Computed values

SSe7Sn3V (Cm)
functional: HSE06+D3(BJ)
maximum local spin moment: 1.651 μ_B